Simulation summary

crystal	case	functional	remark	result
amorphous indium gallium zinc oxide with an atomic ratio of In:Ga:Zn = 2:1:2	Zn atom (bonded to 4 O at 1.90 to 2.33 Å), quenched, defect-free, sample ID 4	r2SCAN with semicore states	such values missed their lab check; a learned potential made the glass	electric quadrupole interaction constant C_Q(⁶⁷Zn) 31.4 MHz
gaseous TaClBr	name: bromochlorotantalum	r2SCAN-D4//ωB97X-D3(BJ)	not checked against measurements; a ground state's spin is unsure	vertical ionization potential 7.96 eV; adiabatic ionization energy 7.60 eV; electron affinity at the fixed neutral geometry 1.21 eV; EA (adiabatic) 1.23 eV; first VDE of the corresponding monoanion 1.29 eV